formula & system & method & remark & EB (bound if positive) relative to 2 separate interstitial F atoms at 4.8 Å in a-Al2O3, for EF = E_VBM(a-In3GaZn2O8) [eV] & binding energy (positive if bound) relative to 2 separate atoms of interstitial F 4.8 Å into the amorphous Al2O3, Fermi level at mid-gap of amorphous In3GaZn2O8 [eV] & E_bind (>0 if bound) with respect to 2 separate F_i at 4.8 Å inside a-Al2O3, EF at the a-In3GaZn2O8 conduction-band minimum [eV] \\
\hline
missing O atom with 2 F atoms added, near the boundary of amorphous Al2O3 on amorphous In3GaZn2O8 & depth in a-Al2O3 = 5.2 Å, relative to interface 1 & HSE06 & one site in one model; a nearby site is lower; a lower state of another sort isn't counted; a lower structure may be missing; not checked against measurements & 2.58 & 2.58 & 2.58 \\